Ti6Hf2NbIn3 (Cmmm); r²SCAN; mean distance from Hf to its 8 nearest neighbours: 2.905 Å
Pb5GeSe6 (C2/m); MACE-MPA-0 (machine-learned potential); energy of formation: -0.50 eV/atom